Computed values

compound; symmetry; system; functional; remark; result
Nb4InZnC2; P-6m2; -; HISS; -; calculated band gap E_g 0.00 eV
LaMnSbO6; P312; -1% biaxial strain in the (10-10) plane; hybrid DFT (HSE06); -; calculated band gap E_g 4.12 eV
Ga4NAs3; No. 38; -; hybrid DFT (HSE06); -; V/N 19.7 Å³/atom
zirconium tantalum nitride ZrTa2N; No. 129; -; LAK; doubtful: it includes the strain energy of another functional's geometry; heat of formation -0.89 eV/atom